DFT results

C dangling bond back-bonded to three Si atoms near the interface of SiO₂ on the polar (0001) and (000-1) faces of 4H-SiC, 0.8 Å into the 4H-SiC from interface 2, the C face, (000-1), of 4H-SiC against SiO2, total charge +1, reaction: among the atoms of C-H + H in a bond of the channel, a step that breaks C-H and Si-H and forms C-H and C-Si | HISS (remark: one path at one site in one model; a more direct path may be much lower; the same calculation in HSE06 missed its lab check) | energy of the transition state relative to the neutral dangling bond alone, H2 in the gas and a hole at the valence edge of 4H-SiC -1.12 eV